Calculated properties

PBEsol run on SrTiO3 (perovskite, 8 f.u. cell, 4 Ba in place of Sr), one quasi-random cell, (001) film clamped to the lattice of SrRuO3, space group P42mc, pseudocubic axes a ≤ b (remark: not checked against measurements; for one orientation of the dopants; omits the quantum motion that keeps real SrTiO3 non-polar; includes local shifts around the defects) finished: site-averaged Ti polar displacement δa = 0.000 angstrom, average polar displacement of Ti along b = 0.000 angstrom, site-averaged Ti polar displacement δc = 0.142 angstrom
LDA run on a (100) superlattice of rutile TiO2 and ZrO2, 3 and 1 cation planes in turn, stress-free, space group P2, the ideal rutile cell's axes (remark: not checked against measurements; undoped rutile TiO2 comes out much too soft) finished: site-averaged Ti polar displacement δa = 0.000 angstrom, average polar displacement of Ti along b = 0.000 angstrom, site-averaged Ti polar displacement δc = 0.103 angstrom
r²SCAN+rVV10 run on Al/P co-substituted anatase TiO2 with 1 Al and 1 P on the Ti sublattice per 16 f.u., lowest arrangement found, stress-free, space group P1, the ideal anatase cell's axes a ≤ b (remark: not checked against measurements; includes local shifts around the defects) finished: site-averaged Ti polar displacement δa = 0.007 angstrom, average polar displacement of Ti along b = 0.006 angstrom, site-averaged Ti polar displacement δc = 0.006 angstrom
LDA run on rutile TiO2 with 2 Al for Ti and 1 O vacancy in 8 formula units, lowest arrangement found, (110) film at -2% biaxial strain, space group Cm, the ideal rutile cell's axes a ≤ b (remark: not checked against measurements; undoped rutile TiO2 comes out much too soft; includes local shifts around the defects) finished: site-averaged Ti polar displacement δa = 0.053 angstrom, average polar displacement of Ti along b = 0.053 angstrom, site-averaged Ti polar displacement δc = 0.035 angstrom, ionic contribution to the polarization based on formal charges = 16.2 μC/cm²